## Au (fcc) sigma-7 (321)[-111] symmetric tilt grain boundary with Tl solute, A = 0.95 nm² per solute
r²SCAN results
remark: only its sign was checked against measurements
Rice-Wang change in the work of separation per solute atom (negative if embrittling) (solute left where the cleavage finds it): -0.80 eV
change in the work of separation per area (solute left where the cleavage finds it): -0.13 J/m²

## B at the Σ9 (221)[1-10] symmetric tilt grain boundary in fcc Rh, one solute atom per 0.87 nm²
RPBE results
remark: only its sign in r2SCAN was checked against measurements
Rice-Wang change in the work of separation per solute atom (negative if embrittling) (solute at its most stable site on either fracture surface): 0.48 eV